Computed values

- Al$_{3}$As$_{2}$Sb [I$\bar{4}$m2, no. 119], +0.75% uniaxial strain along [001]: HSE06@PBE computed smallest direct gap 1.874 eV
- Mn$_{2}$OTe [P$\bar{6}$m2, no. 187]: DFT (PBEsol) total magnetic moment per atom 0.00 μB per atom
- GeSc$_{4}$Te$_{7}$ [P$\bar{3}$m1, no. 164], -0.8% biaxial strain in the (0001) plane: rev-vdW-DF2 computed smallest direct gap 1.033 eV
- TlRbH$_{2}$ [P4/mmm, no. 123]: DFT (PBE) (remark: without LO-TO splitting) top zone-centre optical mode 683 cm⁻¹
- CaMgOS [Cm]: BLYP ΔE$_{f}$ -2.47 eV atom⁻¹
- ZnSiN$_{2}$ [P3m1, no. 156]: GLLB-SC electron effective mass m* 0.27 m0
- SnPbSi$_{2}$P$_{2}$As$_{2}$ [Cm, no. 8], on the lattice of SnPbGe2P2As2: DFT (PBEsol) average nearest-neighbor distance 2.517 Å, average nearest-neighbor distance at the 5-coordinate Si site 2.523 Å
- brookite TiO$_{2}$, +1.6% biaxial strain in the (010) plane: optB88-vdW computed bandgap energy 2.36 eV [lab value: unstrained TiO2 (brookite, Pbca): band gap = 3.0 eV]